DFT results

Calculations on a neutral Sb antisite on the Al site (next to 1 As and 3 Sb) in GaAl2AsSb2 [No. 8] (36-atom supercell, elemental reference states) with PET-MAD-S 1.6+D3(BJ) (machine-learned potential) yield a defect formation enthalpy ΔH_f of 1.85 eV.